Y6In3O in Cmc21, (001) surface / r²SCAN / r2SCAN energy change on adsorption of N2 without dissociation: -3.84 eV
Ga2PbTe4 in Cccm / HSE06 / computed min. direct gap: 1.43 eV / computed E_g (with SOC): 1.01 eV
GaNaTe2 in I4/mcm, temperature: 300 / Boltzmann equation in PET-MAD, on a structure that the potential relaxed and DFT didn't / MLIP-BTE fraction of phonon thermal conductivity arising from intermode tunneling at room temperature: 11.43 % / Γ_4ph/Γ_total of heat-carrying modes (300 K, BTE, ML potential): 30.1 % / phonon mean-free-path at a normalised accumulated thermal conductivity of 0.5 at room temperature (Peierls–Boltzmann equation, ML interatomic potential): 5.1 nm / BTE-calculated a-axis lattice thermal conductivity κ_L at room temperature using a machine learning potential (MLP): 0.50 W/mK / phononic thermal conductivity κ_ph parallel to the crystallographic b axis at room temperature from the BTE with a machine learning potential (MLP): 0.50 W/mK / phonon thermal conductivity along the c axis at room temperature from the BTE with an ML potential: 1.81 W/mK
scandium monogermanide in Cmcm / r²SCAN / elongation of the crystal's equilibrium form: 1.03 / flatness of the equilibrium crystal shape: 1.07 / Wulff area ratio A_{hkl}/A_total for the dominant form: 70 % / Wulff-shape surface energy Σγ_hkl A_hkl/ΣA_hkl: 1.086 J/m² / formation energy of a 5 nm nanoparticle: -0.717 eV per atom / equilibrium morphology sphericity: 0.87
GaY3Si3 in Cmcm / r²SCAN / G: 55 GPa / elastic modulus (E): 135 GPa
RuMg3Sc2 in P4/mmm / r²SCAN / bulk modulus B_0: 60 GPa
V2TiSi6 in C222, ion: Si, by: vacancy, directions: 1 / a learned potential (on structures that it relaxed and DFT didn't) / activation energy for silicon migration by the vacancy mechanism along the most favourable path, from a machine-learned interatomic potential: 0.51 eV
Dy2O3 in P-3m1, interstitial C / the study of a defect (r²SCAN, against HSE06's band edges) / formation energy of the defect with the Fermi level at mid-gap, under growth conditions that favour it: 5.11 eV / formation energy of the interstitial with the Fermi level at midgap, referenced to the pure element: 5.11 eV